Calculated properties

gas-phase dissociation TiCl3(dmae)⁺ (rearranged) → TiCl3 + dmae⁺ (rearranged), dmae: 2-dimethylaminoethoxo; ωB97M-V//ωB97X-D3(BJ) (remark: not checked against measurements); D(0 K): 0.71 eV
IM2 in H2O-driven scission of the Si–O bond of the SiO2 model cluster Si(OH)3–OSi(OH)2F in water, 3 further explicit waters, in pure water, associative path; at this point: adduct; ωB97M-V/SMD//B3LYP-D4; WBI of the Si–O bond to the leaving group: 0.53; q_IAO(central Si): 1.88 e; intrinsic atomic orbital (IAO) charge of the departing oxygen: -1.04 e
non-crystalline In–Ga–Zn oxide with [In]:[Ga]:[Zn] = 5:1:6, O atom (bonded to 2 In and 1 Ga at 1.85 to 2.10 Å), defect-free quenched configuration #7; HSE06 on r²SCAN geometries (remark: such values missed their lab check; a learned potential made the glass); ¹⁷O NMR quadrupolar coupling parameter C_Q: 6.08 MHz
SiHCl2 adsorbed on (100)-oriented CoSi with Co/Si termination after predeposition of 13.7 Si atoms/nm², slab area 1.17 × 10⁻¹⁴ cm² per cell; rev-vdW-DF2; shortest silicon-silicon bond from adsorbate to surface: 2.34 angstrom; intra-adsorbate Cl–Si bond length: 2.07 angstrom; intra-adsorbate Si–H bond length: 1.49 angstrom
gas-phase dissociative electron attachment e⁻ + SbMe2(OSiMe3) → SbMe2 + OSiMe3⁻; ωB97M-V//ωB97X-D3(BJ) (remark: not checked against measurements); thermochemical threshold Eth(0 K): 0.80 eV
non-crystalline Ga-Zn oxide of metal composition Ga:Zn = 5:1, O atom (of a hydroxyl; neighbours Ga at 1.84 Å (which has 4 O), Zn at 2.08 Å (4 O); H at 0.981 Å; 0.98 Å from the defect) at interstitial H (charge +1; as a hydroxyl; nearest metals Ga at 2.4 Å, Zn at 2.5 Å, Ga at 3.0 Å, Ga at 3.1 Å and Ga at 3.2 Å); HSE06 on r²SCAN geometries (remark: such values missed their lab check; a learned potential made the glass); ¹⁷O NMR quadrupolar coupling parameter C_Q: -6.04 MHz; EFG asymmetry parameter η: 0.66
clean GaN(0001) with N adatoms, strained by −3.0% in its plane, reaction 2 N (adatoms) → N2(g) (desorption of a group V dimer) at two adatoms in neighbouring hollows (bare N and bare N), not counting the cost of moving one adatom there from the 2×2 pattern, 0.99 nm² cell; rev-vdW-DF2//r²SCAN+rVV10 (remark: not checked against measurements; a spin crossing wasn't calculated; its electronic state is in doubt; the forward barrier counts from a state in which a bond has already changed); activation energy from an intermediate: 2.84 eV
hydroxylated α-Al2O3(0001), with 15.3 bridging OH per nm², adsorbed product of the step O-H* + VOCl3 → O-VOCl2* + HCl, coverage 0.73 per nm²; r²SCAN on r²SCAN+rVV10 geometries (remark: the product may have lower forms); ΔE_vac (adsorbate-covered minus adsorbate-free surface): 1.34 eV
surface reaction SiF2I* → SiF2* + I* over ZrSi2(021), Si-terminated, axes c < a < b; harmonic transition-state theory on RPBE//rev-vdW-DF2; log10 kf(200 °C) in s⁻¹: 8.9; log10 kf(300 °C) in s⁻¹: 9.6; log10 kf(400 °C) in s⁻¹: 10.1; log10(k_rev/s⁻¹) at 300 °C, per site at unit coverages: 2.3
Si, In_Si–O_i, spin magnetic moments of 0 and 1 μB in charge states +1 and 0, respectively; HISS (remark: this method missed its lab check); (+1/0) charge transition level above the VBM: 0.19 eV; (+1/0) charge transition level below the CBM: 1.23 eV
α-quartz SiO2(0001) slab with geminal silanols at 9.7 per nm², band of the rock of CH3 bonded to Si (the highest in wavenumber of 3 such; 3 modes per cell) at the reacting site after the step O-H* + SiMe3(NMe2) → O-SiMe3* + HNMe2, computational cell 1.4 nm² in area; rev-vdW-DF2 (remark: such values missed their lab check in r2SCAN+rVV10; the product may have lower forms); harmonic freq. (intensity-weighted avg.): 852 1/cm
gaseous Cu(C2H4), name: (ethylene)copper; G0W0@ωB97X-D3(BJ)//ωB97X-D3(BJ) (remark: not checked against measurements); ionisation energy of occupied level 7, counted from the highest, degenerate levels grouped: 13.9 eV; ionisation energy of occupied level 8, counted from the highest, degenerate levels grouped: 15.6 eV; ionisation energy of occupied level 9, counted from the highest, degenerate levels grouped: 17.1 eV; ionisation energy of occupied level 10, counted from the highest, degenerate levels grouped: 20.4 eV; ionisation energy of occupied level 11, counted from the highest, degenerate levels grouped: 25.4 eV
pristine Ta(110), ordered monolayer of the alkyne C6H10 (R-C≡CH → RCC* + ½ H2, R = butyl), molecules packed at 3.72 per nm², 2 to a cell; rev-vdW-DF2 (remark: this kind of calculation missed its lab check); height of the monolayer's topmost atom above that of the uncoated surface, excluding hydrogen atoms: 5.6 angstrom
cubic Mo (Im-3m), substitutional-interstitial Ru-H pair (Ru on the Mo site), 108-site supercell, pair separation 1.75 Å, 2 common host neighbors, H coordinated by 3 Mo; r2SCAN meta-GGA; nearest H–Mo separation: 1.88 angstrom
non-crystalline In-Zn oxide of metal composition In:Zn = 1:1, O atom (bonded to 1 In and 3 Zn at 1.95 to 2.13 Å), defect-free quenched configuration #7; r2SCAN meta-GGA (remark: such values missed their lab check; a learned potential made the glass); ¹⁷O NMR quadrupolar coupling parameter C_Q: 2.19 MHz; EFG asymmetry parameter η: 0.83
interfacial Mo at coincident Cu(111)/Ru(0001), areal solute density 1/0.72 nm⁻², commensurate 13:12 surface cells, θ = 16.1°, ε(Ru) = -2.7%, -2.7%; DFT (PBEsol) (remark: the same calculation in r2SCAN missed its lab check; an idealized interface, with no sites tried inside the Ru; the conductor would break within itself first); Rice-Wang embrittlement energy per solute atom, signed negative for embrittlers and positive for cohesion enhancers, solute ending up on the Cu fracture surface: 1.02 eV
amorphous-phase Nb2O5, reaction Nb-O + NH3 → Nb-NH2 + H-O of one molecule with one Nb-O bond, a single typical 2.05 Å bond between the attacked Nb (bound to 7 O) and the leaving O (bound to 2 Nb, bond angle 110°); rev-vdW-DF2 on r²SCAN+rVV10 geometries (remark: the same calculation in r2SCAN+rVV10 missed its lab check on reaction energies; a learned potential made the glass; other bonds change too; the search is unsure in glasses with a metal; the attacked bond doesn't fully break); reaction energy relative to the gas-phase molecule and the pristine glass (negative = exothermic): 0.29 eV
TiO2 (anatase) with mixed substitutional and interstitial Zn doping (1 in place of Ti and 1 interstitial per 16 f.u.), stress-free Pmm2 phase, lowest-energy configuration sampled; r²SCAN+rVV10 (remark: not checked against measurements); average bond length at the Zn sites: 2.018 angstrom; effective CN of Zn atoms: 5.1; average bond length at the Ti sites: 1.946 angstrom; effective CN of Ti atoms: 5.8
reaction AlH3(N(CH3)3)* → AlH3* + N(CH3)3* on Al/Sc-terminated Al3Sc(111) precovered with 5.2 I per nm², slab area 1.16 × 10⁻¹⁴ cm² per cell; optB88-vdW//rev-vdW-DF2 (remark: the same calculation in rev-vdW-DF2 missed its lab check on clean surfaces' barriers; the layer rearranges into a higher form than its reference, and a lower one may exist; no saddle was found on the path); barrier along the proposed path, relative to the adsorbed reactant: 1.16 eV
amorphous In-Ga-Zn oxide (In:Ga:Zn = 2:1:3), O atom (bonded to 1 In and 2 Zn at 1.94 to 2.06 Å), defect-free, quenched sample 4; HSE06 on r²SCAN geometries (remark: such values missed their lab check; a learned potential made the glass); ¹⁷O NMR quadrupolar coupling parameter C_Q: -3.70 MHz
deprotonation of [Ce(HO2)2(H2O)5]²⁺ in water to give [Ce(HO2)(O2)(H2O)5]⁺ and H⁺, ligand, in any protonation state: peroxide; ωB97M-V/C-PCM//B3LYP-D4 with no outer waters and a literature proton hydration energy (remark: the same calculation in ωB97M-V/SMD missed its lab check); negative base-10 logarithm of the acid dissociation constant at 25 °C: -9.3
bixbyite In2O3 (Ia-3), C_O–Mo_In, global-minimum configuration found for each charge state; HSE06 hybrid DFT (remark: its two charges lie on unlike sites or axes; not checked against measurements); (+3/+1) charge transition level above the VBM at -1.5% hydrostatic volume change: 1.818 eV; (+3/+1) charge transition level above the VBM at +1.5% hydrostatic volume change: 1.933 eV; Ev-referenced +3/+1 charge-state transition energy at -2% biaxial strain in the (001) plane, most favourable orientation: 1.842 eV; Ev-referenced +3/+1 charge-state transition energy at +2% biaxial strain in the (001) plane, most favourable orientation: 1.965 eV; ε(+3/+1) − E_VBM for the lowest-energy orientation under [110] uniaxial stress at -1% strain: 1.862 eV; ε(+3/+1) − E_VBM for the lowest-energy orientation under [110] uniaxial stress at +1% strain: 1.894 eV
aqueous cleavage of the Si-N bond of Si(OSi(OH)3)(OH)2-NHSiH3 (a cluster model of nitride with silica on it) by F⁻ with NH4⁺, reactants plus 3 explicit H2O, preformed etchant complex conc. 1 M, associative mechanism; ωB97M-V/SMD//B3LYP-D4 (remark: this method missed its lab check; ωB97M-V's Si-N barriers are far below those from measured etch rates); Δ‡G at 25 °C (greatest increase from the reactants or any preceding local minimum): 38.1 kJ/mol; lg(k/s⁻¹) per bond from Eyring theory at 25 °C and c(preassociated etchant) = 1 mol/L: 6.1
non-crystalline In–Ga–Zn oxide with [In]:[Ga]:[Zn] = 1:4:1, In atom (neighbours O at 2.07, 2.09, 2.15, 2.25, 2.30, 2.35 and 2.50 Å; nearest metal Ga at 3.00 Å), defect-free quenched configuration #5; HSE06 ΔSCF on r²SCAN geometries (remark: not checked against measurements; a learned potential made the glass); ΔBE(In 3d) relative to the In mean in the defect-free film: -0.52 eV